formula & space group & theory & D(E$_{F}$) [per eV per atom] \\
\hline
CaLa$_{3}$Y$_{3}$Se$_{8}$ & R$\bar{3}$m, #166 & r²SCAN+rVV10 & 0.27 \\
BaCuTe2S4 & I-42m & r2SCAN & 0.43 \\
Nb4GeB2P & P-6m2 & r2SCAN & 0.39 \\
Sr$_{2}$Ag$_{3}$ZnAl$_{4}$ & P$\bar{4}$m2, #115 & r2SCAN & 0.43 \\
TmAlB$_{4}$ & Pbam, #55 & r2SCAN & 0.12 \\
Cr$_{5}$Co$_{6}$Ru & Cmmm, #65 & r2SCAN & 0.56 \\
Ba9Sn3N2 & P-3m1 & r2SCAN & 0.17 \\
YNiIn$_{6}$ & P4/mmm, #123 & r2SCAN & 0.35 \\
Ta$_{5}$Al$_{3}$ & C2/m, #12 & r2SCAN & 0.54 \\
MnRu$_{5}$Al$_{6}$ & Cmmm, #65 & r2SCAN & 0.40 \\
SrLa$_{4}$Y$_{3}$Te$_{8}$ & R$\bar{3}$m, #166 & r²SCAN+rVV10 & 0.59 \\
V$_{3}$InC & Cmcm, #63 & r2SCAN & 0.34 \\
SrLa$_{2}$Ag$_{2}$ & Cmcm, #63 & r2SCAN & 0.96 \\
Li$_{3}$Zn$_{2}$Sn$_{4}$ & P6$_{3}$/mmc, #194 & r2SCAN & 0.20 \\
Nb$_{4}$Co$_{2}$N & Fd$\bar{3}$m, #227 & r2SCAN & 0.57 \\
SrPd$_{7}$Bi$_{2}$P$_{2}$ & C2/m, #12 & r2SCAN & 0.40 \\